First-principles data

cubic trinickel silicide (space group Pm3̄m), Pᵢ, alternative low-energy site, P coordinated by 8 Ni and 2 Si, 1.01 Å from the nearest ideal Ni position, with host Ni displaced off-lattice / r2SCAN / smallest ħω of the three localized P modes in a rigid host lattice: 38 meV / energy quantum of the second-highest of the three localised phosphorus vibrations with the host held fixed: 46 meV / highest P vibrational frequency ħω in the rigid-lattice approximation: 60 meV
hexagonal tungsten carbide (space group P6̄m2), phosphorus diffusing interstitially, P substituting for C and displacing it when at rest, top saddle along the 3D diffusion path, P bonded to 2 C and 3 W, host W shifted off ideal lattice positions / r2SCAN / smallest ħω of the three localized P modes in a rigid host lattice: 42 meV / energy quantum of the second-highest of the three localised phosphorus vibrations with the host held fixed: 60 meV / highest P vibrational frequency ħω in the rigid-lattice approximation: 96 meV